Simulation summary

When MgZnO2 (space group C2/m) (-1.5% biaxial strain in the (001) plane) is calculated with HSE06, the calculated band gap is 4.10 eV. Measurements on Mg0.5Zn0.5O (alloy) find a band gap of 4.5 eV (film).
When La2FePdGe4 (space group Amm2) (ferromagnetic (100) sheets with alternating magnetization) is calculated with PBEsol, the density of states within about 0.4 eV of the Fermi level is 0.673 states/eV per atom, the largest spin moment on one atom is 1.198 μB and the energy relative to the ferromagnetic start is -27.80 meV per Fe atom.